Simulation summary

According to GGA-PBEsol, NaInO2 (space group No. 166) has a heat of formation of -1.69 eV/atom.
According to r²SCAN, AuIrO2 (space group P63/mmc) (remark: doubtful: two programs disagree under PBEsol) has a hole conductivity effective mass (directional harmonic mean) of 2.510 mₑ.
At the HISS level, Na2MgGeTe4 (space group No. 121) shows a calculated minimum direct band gap of 1.282 eV.
At the GW (G0W0@PBEsol) level, Si2N2O (space group Cmc21) (+0.8% biaxial strain in the (100) plane) shows a calculated band gap E_g of 7.03 eV.
At the PBEsol+U level, LiFeF6 (space group No. 149) (remark: without LO-TO splitting) shows a maximum zone-center phonon frequency (no LO-TO splitting) of 669 1/cm.
At the GGA-PBEsol level, GaAl2PAs2 (space group No. 44) shows a heat of formation of -0.43 eV/atom.
At the HSE level, Cu2ZnSnS2Se2 (space group Fmm2) shows a heat of formation of -0.55 eV/atom.
At the r²SCAN level, MoAs (space group P-6m2) shows a theoretical density of 8.766 g/cc, a mean nearest-neighbour (NN) spacing of 2.552 Å, a lattice parameter along the a axis of 3.353 Å, a lattice parameter c of 3.325 Å and an average distance from the As site to its 6 nearest neighbors of 2.552 Å.
According to GGA-PBEsol, Y2ScInN4 (space group No. 123) (biaxial ε_∥ = -0.5%, (001) plane) (remark: without LO-TO splitting) has a maximum zone-center phonon frequency (no LO-TO splitting) of 487 1/cm.
At the HSE12s level, Au3AsTe4 (space group No. 121) shows an average volume per atom of 30.5 A^3/atom.
According to Tersoff (force field), Ge3Si7 (space group Imm2) has an average volume per atom of 20.8 A^3/atom.
At the GFN1-xTB (tight binding) level, TiS3 (space group Cmcm) (+1.5% biaxial strain in the (010) plane) (remark: doubtful: it relaxed to a cell whose proportions differ from the given one's by over 8%) shows a ΔE vs. the undeformed cell of 3.625 meV atom⁻¹ and an average in-plane normal stress (+ tensile, − compressive) of 2.323 GPa.